First-principles data

HfO2 in Pca21, Ti on Hf's site next to interstitial O, charge 0, at a 3-fold site of O, C1 symmetry; DFT (r2SCAN) (remark: the structure may be metastable in r2SCAN); bond length O-O (at the defect) 1.439 Å; net spin moment 0 μB
baddeleyite (ZrO2), Ge–O complex (Ge(Zr)–O(i)), charge +1, C1 symmetry; DFT (r2SCAN); bond length O-O (at the defect) 1.340 Å; net spin moment 1 μB